Compound, Symmetry, System, Theory, Remark, Result
Zn2Sn2SbP3, "C2, no. 5", -, DFT-r2SCAN, -, r2SCAN electronic dielectric constant 12.45
IrBi2, P21/c, -, r2SCAN with spin-orbit coupling, -, r2SCAN+SOC band gap 0.00 eV
CsSb5S8, "Cm, no. 8", -, an optimally tuned hybrid (PBE-based), -, tuned short-range Hartree–Fock exchange fraction 22.5 %; spread Ω of the Wannier function used in the optimal tuning 2.20 Å²
Sc2Mo, "C2/m, no. 12", -, "r2SCAN, from the Fermi surface", -, direction-averaged plasma frequency 2.49 eV
antiperovskite Nd3InC, -, (111)-oriented surface, DFT-r2SCAN, perhaps lowered by a distortion, surface energy γ 1.07 J/m2
Ac5GeTe4, "I4/m, no. 87", -, "r2SCAN+rVV10, from the optical spectrum", -, Drude plasma frequency 4.01 eV
TaAl2, "I4_1/amd, no. 141", -, DFT-r2SCAN, -, net spin moment 0.00 μB/atom
Li2CuSb, "F-43m, no. 216", -, r2SCAN+rVV10, -, volume 15.4 Å3/atom
HgCdSeS, "R3m, no. 160", -, Boltzmann equation in r2SCAN, -, "relative coherence contribution to the lattice thermal conductivity at 300 K (BTE, r2SCAN) 6.07 %; κL,max/κL,min at 300 K (r2SCAN, BTE) 1.80; lattice contribution to the thermal conductivity along the least conducting axis at 300 K, calculated by solving the BTE with the r²SCAN functional 0.74 W/(m·K); r2SCAN Boltzmann-equation mean phonon linewidth relative to frequency at 300 K 5.77 %; orientationally averaged κ_lat at 300 K from r2SCAN 1.13 W/(m·K)"
Ce4MgN5, "I4/m, no. 87", -, DFT-r2SCAN, -, compression modulus 110 GPa
ordered ScMg0.5Hg0.5, "Fm-3m, no. 225", (331)-oriented surface, r2SCAN+rVV10, -, surface energy γ 1.37 J/m2
Hf3CuSi3, "C2/m, no. 12", (10-1)-oriented surface, DFT-r2SCAN, -, E_vac − EF 3.73 eV
RbPtAg, "Aem2, no. 39", -, r2SCAN+rVV10, -, formation energy from the elements -0.05 eV atom⁻¹
Th3Ge2, "P4/mbm, no. 127", -, "r2SCAN, intrinsic part, bands filled at 300 K", -, r²SCAN intrinsic SHC for a spin current polarized along its flow direction 209 ħ/e S/cm; spin-Hall conductivity (SHC) at the r²SCAN level -330 ħ/e S/cm
CuHg2AlSe4, "I-42m, no. 121", -, r2SCAN+rVV10, -, formation energy from the elements -0.47 eV atom⁻¹
LiFeMoO4Cl, "P2_1/m, no. 11", temperature: 300, "Boltzmann equation in PET-OMat, on a structure that the potential relaxed and DFT didn't", -, "mean relative phonon linewidth at 300 K (BTE, machine-learning potential) 31.29 %"
LiHfON, "I4_1md, no. 109", -, "r2SCAN, from the elastic constants", -, longitudinal sound velocity vl (polycrystalline average) 6.02 km/s; vt (polycrystal) 3.53 km/s; Debye characteristic temperature from elastic data 514 K
HfOS, P213, -, DFT-r2SCAN, -, mass per unit volume 8.21 g/cc; energy above the lowest-energy combination of other phases -4 meV per atom; cohesive energy of the solid 6.86 eV atom⁻¹
TiMoS3, "P2_1/m, no. 11", -, DFT-r2SCAN, -, formation energy from the elements -1.24 eV atom⁻¹
Nb2FeB2, "P4/mbm, no. 127", (201)-oriented surface, DFT-r2SCAN, -, surface energy γ 3.01 J/m2
Ti2NbGe2, "P4/mbm, no. 127", -, "r2SCAN, from the optical spectrum", -, Drude plasma frequency 3.38 eV
Ru3AlSi2, P4/mmm, -, DFT-r2SCAN, -, mass per unit volume 8.49 g/cc; energy above the lowest-energy combination of other phases 2 meV per atom; cohesive energy of the solid 6.04 eV atom⁻¹; total density of states (TDOS) at EF 0.23 per eV per atom
ThCo2B2, "I4/mmm, no. 139", -, DFT-r2SCAN, -, net spin moment 0.00 μB/atom
CuVF6, "P-1, no. 2", -, DFT-r2SCAN, without scattering by spins, "κ_lat along the a axis at 300 K from the phonon Boltzmann equation in r2SCAN 4.15 W/(m·K); lattice thermal conductivity along the b axis at 300 K (BTE, r2SCAN) 3.18 W/(m·K); c-axis phonon thermal conductivity κph at T = 300 K (Boltzmann transport equation, r²SCAN meta-GGA) 6.10 W/(m·K); isotropic average of the lattice thermal conductivity tensor at 300 K without isotopic disorder (phonon Boltzmann equation, r2SCAN meta-GGA) 4.11 W/(m·K); lattice thermal conductivity along the most conductive direction at 300 K (BTE, r2SCAN) 6.11 W/(m·K)"